Calculated properties

Ni (Fm-3m) (shear plane (110), shear direction [1-10], remaining stresses zero) was studied in DFT (PBEsol), where its μ_tot per 1-atom cell (shear strain γ = 0%) equals 0.62 μ_B, its μ_tot per 1-atom cell (shear strain γ = 1.4%) equals 0.62 μ_B, its μ_tot per 1-atom cell (shear strain γ = 3.5%) equals 0.62 μ_B, its μ_tot per 1-atom cell (shear strain γ = 7%) equals 0.62 μ_B, its μ_tot per 1-atom cell (shear strain γ = 10.5%) equals 0.62 μ_B and its μ_tot per 1-atom cell (shear strain γ = 14%) equals 0.62 μ_B.